Computed values

Crystal; Symmetry; Theory; Imaginary part of the dielectric constant due to interband transitions at 0.5 eV; Imaginary part of the dielectric constant due to interband transitions at 0.75 eV; Imaginary part of the dielectric constant due to interband transitions at 1 eV; Imaginary part of the dielectric constant due to interband transitions at 1.25 eV; Imaginary part of the dielectric constant due to interband transitions at 1.5 eV; Imaginary part of the dielectric constant due to interband transitions at 2 eV
Ca3Al2Si2; Immm; DFT (r2SCAN); 2.9; 7.1; 12; 11; 8.4; 15